[scalar-relativistic r2SCAN] an isolated pair of neutral B and Ca atoms, lowest electronic state found, positive if the Ca end is positive: dipole moment at a separation of 0.8 Å = 3.33 D, dipole moment at a separation of 0.9 Å = 4.30 D, dipole moment at a separation of 1 Å = 5.20 D, dipole moment at a separation of 1.1 Å = 5.95 D, dipole moment at a separation of 1.2 Å = 6.49 D, dipole moment at a separation of 1.3 Å = 6.81 D
[PBE0-D3(BJ)] gaseous [Al(iPr)3]2: electric dipole moment = 0.84 D, E(HOMO) = -6.40 eV, computed HOMO-LUMO separation = 6.09 eV, ZPVE = 1476.9 kJ mol⁻¹, S°(298 K) = 778 J/(mol K), harmonic ν̃ of the most intense IR band = 3011 cm⁻¹
[PBE0-D3(BJ)] gaseous ZnH(NEt2): electric dipole moment = 0.70 D, E(HOMO) = -5.70 eV, computed HOMO-LUMO separation = 5.45 eV, ZPVE = 379.2 kJ mol⁻¹, S°(298 K) = 377 J/(mol K), harmonic ν̃ of the most intense IR band = 2947 cm⁻¹
[PBE0-D3(BJ)] gaseous InMe2(NCO): electric dipole moment = 4.99 D, E(HOMO) = -7.52 eV, computed HOMO-LUMO separation = 6.16 eV, ZPVE = 220.5 kJ mol⁻¹, S°(298 K) = 412 J/(mol K), harmonic ν̃ of the most intense IR band = 2321 cm⁻¹